First-principles data

| compound | symmetry | theory | result |
|---|---|---|---|
| IrLi2Br5Cl | #1 | r2SCAN+D3(BJ) | avg. distance from Br to its 3 NNs 2.606 Å |
| ZnTa2Br5Cl | #8 | r2SCAN+D3(BJ) | avg. distance from Br to its 3 NNs 2.664 Å; avg. distance from Cl to its 3 NNs 2.652 Å |
| Pb4Sr2I5Br7 | #6 | rVV10 | avg. distance from Br to its 3 NNs 3.089 Å; avg. distance from I to its 3 NNs 3.278 Å |
| CsUO3Br | P21/m | r²SCAN | avg. distance from Br to its 3 NNs 3.119 Å |
| IrLi2Br2Cl4 | #2 | r2SCAN+D3(BJ) | avg. distance from Br to its 3 NNs 2.625 Å |